Simulation summary

compound; space group; system; theory; result
sodium bifluoride (NaHF2); R-3m; electrons in the conduction band; r²SCAN + SOC; "Seebeck coefficient (1e+18 cm⁻³ doping, 900 K) -576 uV/K; Seebeck coefficient (1e+19 cm⁻³ doping, 900 K) -379 uV/K; Seebeck coefficient (1e+20 cm⁻³ doping, 900 K) -190 uV/K"
Li8PtO6; R-3; at 300 K; r²SCAN; "a-axis lattice thermal conductivity 4.9 W/mK; lattice thermal conductivity along [010] 4.9 W/mK; κph ∥ c 5.8 W/mK"
Cu4Ge3SiO12; Pmm2; -; r²SCAN+rVV10 and HSE06; "optical dielectric constant 3.37; ionic contribution to the dielectric constant 3.12; refr. index 1.84; double refraction 0.141; optical reflectivity at photon energies below Eg 0.087; electronic polarisability 24.4 Å³ per formula unit"
Ba6PtTi5O18; P3m1; at 300 K; r²SCAN; "upper cut-off frequency enclosing 50% of the integrated spectral thermal conductivity κ(ω) 56 cm-1; upper cut-off frequency enclosing 90% of the integrated spectral thermal conductivity κ(ω) 200 cm-1"